Calculated properties

formula & space group & case & functional & result \\
\hline
intermetallic FeCo2Ni3 & P4mm & (110) facet, slab thickness = 3.5 Å & PBEsol & electronic DOS in a window of about ±0.2 eV centered on the Fermi energy 1.376 states/eV per atom; spin polarization near E_F -72.69 %; largest atomic spin magnetic moment 2.898 μB \\
LaMn2Ge2 & I4/mmm & (101) surface, 11.4 Å film & PBE & electronic DOS in a window of about ±0.2 eV centered on the Fermi energy 0.771 states/eV per atom; spin polarization near E_F -24.03 %; largest atomic spin magnetic moment 3.114 μB \\
NiAl & P213 & (001) surface, 9.3 Å film & PBE & electronic DOS in a window of about ±0.2 eV centered on the Fermi energy 0.373 states/eV per atom \\
intermetallic TiRu2Cu & P4/mmm & (110) facet, slab thickness = 4.3 Å & PBEsol & electronic DOS in a window of about ±0.2 eV centered on the Fermi energy 0.942 states/eV per atom \\